crystal; space group; method; result
Mg7Ag2Zn2; Imm2, #44; r²SCAN; density ρ 3.92 g/cm3
Mg2ZrIn5; I4/mmm, #139; r²SCAN; "Zr 4d orbital occupancy per atom 3.2; occupied Zr 4d band center relative to the Fermi level -2.02 eV; In 5s orbital occupancy per atom 1.3; occupied In 5s band center relative to the Fermi level -5.63 eV; In 5p orbital occupancy per atom 2.3; occupied In 5p band center relative to the Fermi level -3.39 eV"
Ca12PtZn6; Im-3; r²SCAN; formation enthalpy -0.2 eV per atom
TmAlS3; Ama2, #40; r2SCAN+rVV10; "CB effective mass mn* within the layers 0.45 m_0; electron DOS effective mass 0.99 m_0; effective density of states for electrons at room temperature 2.5e+19 per cm³; energy separation to the next conduction band 0.09 eV; valence-band hole effective mass 1.8 m_0; in-plane effective mass of holes 3.5 m_0"
Ba5P4; Pnma, #62; r2SCAN+rVV10; "Ba 5p orbital occupancy per atom 6.0; Ba 5p-band center vs. VBM (occupied states) -13.23 eV; P 3p orbital occupancy per atom 4.7; P 3p-band center vs. VBM (occupied states) -1.39 eV"
Na6PuO6; R-3, #148; r2SCAN shifted to the HSE06 gap; "absorption threshold for vertical transitions at α = 1 μm⁻¹ 2.77 eV; calculated blueshift of the absorption onset from the bandgap 0.06 eV; absorption threshold for vertical transitions at α = 10 μm⁻¹ 4.22 eV; direct absorption coefficient at 589 nm 0.00 per μm; η_max of an ideal 0.5 μm thick solar cell (direct transitions only) 2.6 %"
BiCoSeO6; P-31c, #163; r2SCAN + spin-orbit coupling; "spin-orbit-induced spin splitting in the valence band 0.00 meV; α (VB spin splitting) 0.00 eV Å; spin-orbit-induced spin splitting in the conduction band 0.00 meV; spin-splitting parameter α of the conduction band 0.00 eV Å"
YbCmTe3; Cmcm, #63; r2SCAN+rVV10; "worst-axis ρ0λ 69.7 ×10⁻¹⁶ Ω m²; charge-current spin polarization Pj -26 %"
CaCoH3; Pm-3m; r²SCAN; "Co 3d orbital occupancy per atom 8.0; Co 3d-band center vs. VBM (occupied states) -0.88 eV; H 1s orbital occupancy per atom 1.5; H 1s-band center vs. VBM (occupied states) -4.83 eV"
Sr2Pd5In3; Ibam, #72; r²SCAN; "Bader volume averaged over Sr sites 19.5 Å^3; Bader volume averaged over Pd sites 24.1 Å^3; Bader volume averaged over In sites 21.3 Å^3"
NASICON-type lithium titanium phosphate; -; r2SCAN shifted to the HSE06 gap; "ordinary refractive index at 589 nm 1.87; refractive index along the c axis at 589 nm 1.86"
Cd(NH3)2Cl2; C2/m; r2SCAN+rVV10; "Bader volume averaged over Cd sites 15.9 Å^3; Bader volume averaged over N sites 15.8 Å^3; Bader volume averaged over H sites 3.6 Å^3; Bader volume averaged over Cl sites 30.6 Å^3"
Hf2Ni9As; P4/mmm, #123; r²SCAN; calculated band gap Eg 0.0 eV
Cs2(O2)Br; C2/m, #12; r2SCAN+rVV10; effective mass of electrons along the crystallographic b axis 10 m_0
Cr3Co3B4; Amm2, #38; r²SCAN; "Bader volume averaged over Cr sites 8.5 Å^3; Bader volume averaged over Co sites 9.9 Å^3; Bader volume averaged over B sites 7.9 Å^3"
β-copper hypophosphite; -; r2SCAN+rVV10; "Bader volume averaged over Cu sites 9.7 Å^3; Bader volume averaged over H sites 9.0 Å^3; Bader volume averaged over P sites 4.7 Å^3; Bader volume averaged over O sites 14.5 Å^3"